DFT results

RbLiSeF6 (space group P312) / DFT-r2SCAN / average Bader volume per Rb atom: 27.0 Å3 / average Bader volume per Li atom: 3.0 Å3 / average Bader volume per Se atom: 9.6 Å3 / average Bader volume per F atom: 16.3 Å3
La6InSn (space group P4/mmm) / DFT-r2SCAN / principal component of the electric field gradient at the indium site: -0.38 ×10²¹ V/m² / In quadrupolar asymmetry parameter ηQ: 0.00 / magnitude of CQ(In): 7.05 MHz / highest In NQR frequency: 1.18 MHz / principal component of the electric field gradient at the tin site: 0.21 ×10²¹ V/m² / Sn quadrupolar asymmetry parameter ηQ: 0.00
Co2NiPt (space group I-4m2) / DFT-r2SCAN / PDOS(EF) of cobalt 3d orbitals per eV per atom of Co: 0.74 / PDOS(EF) of nickel 3d orbitals per eV per atom of Ni: 0.58 / PDOS(EF) of platinum 5d orbitals per eV per atom of Pt: 0.34
TbMnB4 (space group Pbam) / DFT-r2SCAN / average Bader volume per Tb atom: 13.6 Å3 / average Bader volume per Mn atom: 9.7 Å3 / average Bader volume per B atom: 8.8 Å3
MgZn2Al2 (space group I4/mmm) / DFT-r2SCAN / Zn–Zn nearest-neighbor distance: 2.39 Å / shortest Zn–Al bond length: 2.59 Å / shortest Mg–Zn bond length: 3.00 Å
alpha-V2O5 (space group Pmmn) / r²SCAN+rVV10 / mean net atomic charge of V from Bader analysis: 2.32 e / mean net atomic charge of O from Bader analysis: -0.93 e
NaCaVO4 (space group Cmcm) / DFT-r2SCAN / principal component of the electric field gradient at the sodium site: -0.53 ×10²¹ V/m² / Na quadrupolar asymmetry parameter ηQ: 0.47 / magnitude of CQ(Na): 1.34 MHz / highest Na NQR frequency: 0.695 MHz / principal component of the electric field gradient at the calcium site: -5.38 ×10²¹ V/m² / Ca quadrupolar asymmetry parameter ηQ: 0.63
HfTi4Se10 (space group P-3m1) / r²SCAN+rVV10 / shortest Ti–Se bond length: 2.56 Å / shortest Hf–Se bond length: 2.64 Å
RbLiBeBr4 (space group P21/m) / r²SCAN+SOC / valence-band spin splitting Δv: 0.00 meV / k-linear spin-splitting coefficient of the valence band: 0.00 eV Å / CB spin splitting: 0.00 meV / k-linear conduction-band spin-splitting coefficient: 0.00 eV Å
BaYScO4 (space group Pnma) / DFT-r2SCAN / electron density-of-states effective mass: 2.0 m_0 / effective density of states in the conduction band at room temperature: 7.2e+19 cm⁻³ / energy difference between the first and second conduction bands: 0.00 eV / valence-band hole effective mass: 2.3 m_0 / hole DOS effective mass: 5.7 m_0 / effective density of states for holes at room temperature: 3.4e+20 cm⁻³
Y5SnGe2 (space group I4/mcm) / DFT-r2SCAN / mean-field ordering temperature: 40 K / paramagnetic Curie temperature θp: 29 K / Aex: 0.40 pJ/m
SrPd2P3 (space group P21/c) / DFT-r2SCAN / ΔE(VB1–VB2): 0.00 eV
CaScAuZn (space group P4mm) / DFT-r2SCAN / ρλ along the worst axis: 20.4 ×10⁻¹⁶ Ω m²
Ga2Hf5N3 (space group R-3m) / DFT-r2SCAN / average Bader volume per Ga atom: 21.8 Å3 / average Bader volume per Hf atom: 13.3 Å3 / average Bader volume per N atom: 11.9 Å3
SbSAt (space group Pnma) / r²SCAN+rVV10 / centroid of the occupied At 6p PDOS (E_VBM = 0): -1.58 eV
BaIrCu2 (space group R-3m) / DFT-r2SCAN / bare Drude plasma energy: 3.78 eV / lowest unscreened intraband plasma energy over electric-field directions: 2.39 eV / lowest-energy plasmon: 6.36 eV / percentage of solar radiation absorbed by an opaque slab: 48 % / visible light transmission (VLT) through a 10 nm film: 28 % / spectral width of the hyperbolic regime: 0.00 eV